Calculated properties

compound; space group; system; theory; incompressibility [GPa]
Y2BiO2; I4/mmm; -; r²SCAN; 76
Bi2InGaC2O2; P3m1; fixed Y2InGaC2O2 cell; SevenNet-0+D3(BJ) (machine-learned potential); 197